First-principles data

Formula & System & Theory & Remark & Result \\
\hline
Ca-doped, O-deficient anatase TiO$_{2}$ (1 Ca_Ti + 1 V_O in 8 f.u.) & minimum-energy arrangement among those tried, cell and ions relaxed to zero stress, Cm, a ≤ b along the undistorted anatase axes, single-domain state, fixed cell, 0 K & PBEsol & the same calculation in r2SCAN+rVV10 missed its lab check; the anatase cell is probably only metastable; the cell is polar, so this may be a frozen ferroelectric's response & avg. static dielectric constant κ 45.5; a-axis static dielectric constant 78.6; static permittivity ε$_{b}$ 35.6; total (ionic + electronic) dielectric constant in the c direction 22.2 \\
polar orthorhombic (Pca21) ZrO2 with In on 6.25% of the cation sites and compensating vacancies on 1.56% of the O sites & (001) film at 0% biaxial strain, one quasi-random Zr30In2O63 cell & LDA & not checked against measurements & mean static relative permittivity at constant strain 24.3; out-of-plane static relative permittivity of the film, strain-clamped 26.3; mean high-frequency relative permittivity 5.44; static k value along the long a-axis at fixed strain 20.8; clamped static relative permittivity along b 25.7; static relative permittivity ε$_{r}$ along the polar c-axis at constant strain 26.3 \\